First-principles data

Q: What does HSE06@PBE give for 3C-SiC in F-43m?
A: The calculated direct band gap is 5.747 eV.
Measurements on it find a smallest direct gap of 6.0 eV (3C, 298 K).

Q: What does PBE+D4 give for a (110) slab of InP (t ≈ 8 Å, outermost P atoms replaced with N)?
A: The calculated direct band gap is 0.359 eV.